orthorhombic ScTe₃ (scandium telluride) (Cmcm), spin-orbit: if heavy
functional: Eliashberg theory (on r2SCAN's linear response, with PBEsol's spin-orbit correction)
coherence length without defects in r2SCAN, with any correction for spin-orbit coupling: 1580 nm
product of λ and the phonons' mean square energy in r2SCAN, with any correction for spin-orbit coupling: 78 meV²

tetragonal H₂PPd₆ (P4/mmm)
functional: r²SCAN
net magnetic moment: 0.0 μB/atom

hexagonal SrAs (strontium arsenide) (P6̄2m)
functional: r2SCAN+rVV10
lattice thermal conductivity in its best direction at 300 K by the Boltzmann equation in r2SCAN: 4.53 W/(m K)
share of the lattice thermal conductivity in r2SCAN with dispersion forces at 300 K that is left in grains of 50 nm: 61 %

1T-HfSe₂ (P3̄m1)
functional: r2SCAN+rVV10
hole mass in the heaviest direction: 0.70 mₑ
holes' distance to the next band at their edge: 0.00 eV
holes' least distance to the next band, among the states near their edge: 0.00 eV
distance from the holes' edge to the other spin's: 0.00 eV